GGA-PBEsol predicts that V2NbMoC3 in R3m, no. 160 (remark: without LO-TO splitting) has a highest optical phonon frequency at Γ of 707 1/cm.
HISS gives Ni3SnN in Pm-3m, no. 221 (ε_biax = -3% in the (111) plane) (remark: doubtful: the k-mesh, or the interpolation on it, may be too coarse; without LO-TO splitting) a highest optical phonon frequency at Γ of 582 1/cm.
GGA-PBEsol gives Al2S2Se in Cc, no. 9 (remark: without LO-TO splitting) a highest optical phonon frequency at Γ of 493 1/cm.
GAM gives ScAlN2 in R-3m, no. 166 (remark: without LO-TO splitting) a highest optical phonon frequency at Γ of 646 1/cm.
r²SCAN predicts that CaMgO2 (calcium magnesium oxide) in P4/nmm, no. 129 (remark: without LO-TO splitting) has a highest optical phonon frequency at Γ of 692 1/cm.
r²SCAN+D3(BJ) gives HfPt2Se5Te in P3m1, no. 156 (ε_biax = -2.4% in the (0001) plane) (remark: without LO-TO splitting) a highest optical phonon frequency at Γ of 237 1/cm.
r²SCAN gives Hf2WN3 in Immm, no. 71 (remark: without LO-TO splitting) a highest optical phonon frequency at Γ of 545 1/cm.
MACE-MPA-0 (machine-learned potential) gives MgMn2Hg2Te5 in Imm2, no. 44 (remark: not the ground state; without LO-TO splitting) a highest optical phonon frequency at Γ of 240 1/cm.
GGA-PBEsol gives Ru2Al2Ge in P-3m1, no. 164 (remark: without LO-TO splitting) a highest optical phonon frequency at Γ of 365 1/cm.
GFN1-xTB (tight binding) predicts that W3MoS5Se3 in P3m1, no. 156 (remark: doubtful: it relaxed to a cell whose proportions differ from the given one's by over 8%; without LO-TO splitting) has a highest optical phonon frequency at Γ of 423 1/cm.
PET-OMat-S (machine-learned potential) predicts that AgCuCdSiSe4 in I-4 (remark: without LO-TO splitting) has a highest optical phonon frequency at Γ of 383 1/cm.
GGA-PBEsol gives Cd4Zn4S5Se3 in R3m, no. 160 (remark: without LO-TO splitting) a highest optical phonon frequency at Γ of 328 1/cm.
r²SCAN predicts that Sc2YAl2N5 in R-3m, no. 166 (remark: without LO-TO splitting) has a highest optical phonon frequency at Γ of 728 1/cm.
GGA-PBEsol predicts that BaPdZn2 in R-3m (remark: without LO-TO splitting) has a highest optical phonon frequency at Γ of 186 1/cm.
GGA-PBEsol gives VPd2Au in P4/mmm, no. 123 (uniaxially strained by +1.5% along [100]) (remark: without LO-TO splitting) a highest optical phonon frequency at Γ of 273 1/cm.
r²SCAN gives Ag4SnSb in P4mm (remark: without LO-TO splitting) a highest optical phonon frequency at Γ of 144 1/cm.
BEEF-vdW predicts that C11b Zr2Pd (remark: without LO-TO splitting) has a highest optical phonon frequency at Γ of 222 1/cm.
HSE predicts that Pd2In3 in P-3m1, no. 164 (remark: without LO-TO splitting) has a highest optical phonon frequency at Γ of 176 1/cm.
r²SCAN predicts that Cr2AlB in P63/mmc (remark: without LO-TO splitting) has a highest optical phonon frequency at Γ of 720 1/cm.
LDA gives solid hydrogen peroxide (HO) (under biaxial strain of +2.4% in the (110) plane, other dimensions fixed) (remark: doubtful: the cell may not be fully relaxed; without LO-TO splitting) a highest optical phonon frequency at Γ of 2567 1/cm.
SevenNet-0 (machine-learned potential) predicts that CrIn2SbO8 in Cmmm, no. 65 (same cell size and shape as MoIn2SbO8) (remark: without LO-TO splitting) has a highest optical phonon frequency at Γ of 648 1/cm.
GGA-PBEsol predicts that SrNi2Si2N in I4/mmm, no. 139 (uniaxially strained by +3% along [100]) (remark: without LO-TO splitting) has a highest optical phonon frequency at Γ of 947 1/cm.
SevenNet-0 (machine-learned potential) predicts that Al4ZnGa in P4/mmm (remark: without LO-TO splitting) has a highest optical phonon frequency at Γ of 222 1/cm.
GGA-PBEsol predicts that hcp lutetium (ε_biax = +2% in the (11-20) plane) (remark: without LO-TO splitting) has a highest optical phonon frequency at Γ of 117 1/cm.